Computed values

Calculations on KLaSe2 in R-3m (on the lattice of RbLaSe2) with LDA yield an average electron effective mass of 0.64 mₑ.
With DD-PBE0, we obtain for CaHOBr in P6<sub>3</sub>mc a calculated minimum vertical band gap of 7.095 eV.
Calculations on Ag<sub>2</sub>HfBr<sub>5</sub>Cl in Cm with r2SCAN+rVV10 (remark: doubtful) yield a directionally averaged hole effective mass (harmonic mean) of 1.667 mₑ.
Calculations on Ti2HfSn in Cmcm with PET-OMat-S (machine-learned potential) yield an E<sub>form</sub> of -0.30 eV/atom.
With PBEsol, we obtain for Sr<sub>3</sub>Bi<sub>2</sub>O<sub>8</sub> in R-3m a mean atomic volume of 16.7 Å³ per atom.
With r2SCAN, we obtain for Mg<sub>2</sub>Cu<sub>3</sub>P in R-3m (remark: without LO-TO splitting) a maximum zone-center phonon frequency (no LO-TO splitting) of 328 cm-1.
With PBEsol, we obtain for ordered Ga<sub>0.6</sub>Al<sub>0.4</sub>P<sub>0.4</sub>Sb<sub>0.6</sub> in R3m (applied [11-20]–[1-100] shear of +2.25%) an E<sub>strained</sub> − E<sub>unstrained</sub> of 1.554 meV/atom and a shear stress τ of 0.871 GPa.
With r2SCAN, we obtain for BaPb<sub>2</sub> in P-3m1 a mean atomic volume of 38.0 Å³ per atom.
Calculations on Ag<sub>3</sub>SO<sub>4</sub>F in P-43m with HISS yield a calculated minimum vertical band gap of 4.761 eV.
With PBEsol, we obtain for BiGaSO6 in P312 an average electron effective mass of 0.71 mₑ.
With r2SCAN, we obtain for HfNi<sub>2</sub>Cu in I4/mmm a cell parameter a of 3.782 Å, a unit-cell parameter c of 7.288 Å, a ρ of 11.45 g cm⁻³ and an avg. NN distance r<sub>NN</sub> of 2.626 Å.
With PBEsol, we obtain for TlInCl<sub>2</sub>F<sub>4</sub> in C2/m an average electron effective mass of 0.57 mₑ.